Calculated properties

Crystal & Space group & System & Theory & Remark & Result \\
\hline
orthorhombic Cr1 Hf1 Mo1 & Imma, #74 & - & r2SCAN+SOC & - & MAE per unit volume 0.47 MJ/m³; MCA energy 0.15 meV per magnetic atom \\
Au6Zn8In & R-3 & - & DFT (r2SCAN) & - & gold electric field gradient (Vzz) -9.71 ×10²¹ V/m²; quadrupole asymmetry parameter for gold 0.64; size of the Au NMR quadrupolar coupling CQ 128 MHz; highest zero-field quadrupole resonance frequency of the Au nuclei 68.4 MHz \\
Fe14NiIr & Cmmm & - & DFT (r2SCAN) & - & size of the Ir NMR quadrupolar coupling CQ 269 MHz; highest zero-field quadrupole resonance frequency of the Ir nuclei 135 MHz \\
witherite (BaCO3) & Pnma & S on O's site, site 4c at 0.09 0.25 0.6, in the growth that favours it most & r2SCAN with HSE06 band edges & further charges may be stable & defect formation energy with EF halfway between the VBM and CBM 0.85 eV \\
orthorhombic Bi2 O7 Sr2 & Imma, #74 & N_{O} center, site 4e at 0 0.25 0.85, in equilibrium with the phases into which the crystal would decompose & r2SCAN with HSE06 band edges & - & defect formation energy at the valence band maximum (q = +2) 1.03 eV \\
rhombohedral Cd1 S1 & R3m, #160 & - & r2SCAN+rVV10 & - & one-dimensional r.m.s. amplitude of vibration of cadmium atoms at 0 K 0.047 angstrom; one-dimensional r.m.s. amplitude of vibration of sulfur atoms at 0 K 0.054 angstrom \\
tetragonal Fe4 V1 Zr3 & P4/mmm, #123 & - & r2SCAN+SOC & - & MAE per unit volume -0.40 MJ/m³; MCA energy -0.064 meV per magnetic atom \\
matlockite-type BiOI & - & - & HSE06+SOC & - & intrinsic electrical conductivity in the a direction divided by the relaxation time at 900 K 0.00022 ×10¹⁸ per Ω m s; intrinsic σ/τ along c at 900 K 1e-05 ×10¹⁸ per Ω m s \\
Zr2WO4(PO4)2 & Pbcn & W on Zr's site, in the growth that favours it most & r2SCAN with HSE06 band edges & - & defect formation energy with EF halfway between the VBM and CBM 0.70 eV \\
LaMg3As3 & P63/mmc & electrons & HSE06+SOC & - & maximum S²σ/τ at room temperature 15 ×10¹⁰ W/(m K² s); maximum S²σ/τ at 600 K 38 ×10¹⁰ W/(m K² s); maximum S²σ/τ at 900 K 60 ×10¹⁰ W/(m K² s) \\
ZnCN2 & I-42d & interstitial N & r2SCAN with HSE06 band edges & - & zero-phonon line for electron capture in charge state 0 2.77 eV; lattice relaxation energy for electron capture by the 0 charge state 1.18 eV; average phonon energy for electron capture in charge state 0 99 meV; HR factor S, lower limit (e⁻ capture, charge state 0) 12.0; classical activation energy for non-radiative electron capture by a centre of charge 0 0.53 eV; emission peak energy for radiative electron capture in charge state 0 1.59 eV \\
orthorhombic In2 Mg8 Pt1 & Immm, #71 & - & DFT (r2SCAN) & - & platinum electric field gradient (Vzz) -9.48 ×10²¹ V/m²; quadrupole asymmetry parameter for platinum 0.76 \\